RPBE predicts that Sc lattice diffusion in face-centred cubic Rh (remark: the same calculation in r2SCAN missed its lab check) has a Q<sub>d</sub>, including any defect formation of 3.25 eV.

DFT (r2SCAN) predicts that W diffusion in fcc Ir along the Σ3 (111) symmetric tilt grain boundary with tilt axis [1-10] (remark: this method missed its lab check) has a Q ∥ [1-10] (incl. any defect formation) of 4.10 eV, a Q ∥ [11-2] (incl. any defect formation) of 4.10 eV, a minimum activation energy over directions, referenced to bulk diffusion of -0.77 eV and an E<sub>a</sub>,gb(min) − E<sub>a</sub>,bulk + ΔE<sub>seg</sub> of -0.85 eV.